DFT results

V₃AlC₂ (P6₃/mmc) / DFT (r2SCAN) / rate of change of the top mode's frequency with pressure: 2.7 cm-1/GPa / Grüneisen parameter of the highest-frequency mode: 0.81 / min. Grüneisen γ (modes ≥ 50 cm-1): 0.81 / B: 210 GPa
Li2AlO(BO3) (P21/c), holes / r²SCAN+SOC (remark: The holes are so heavy that they may hop rather than move in bands, which the calculation assumes) / largest ratio of power factor to scattering time at 300 K: 11 ×10¹⁰ W/(m K² s) / largest ratio of power factor to scattering time at 600 K: 9.7 ×10¹⁰ W/(m K² s) / largest ratio of power factor to scattering time at 900 K: 8.1 ×10¹⁰ W/(m K² s)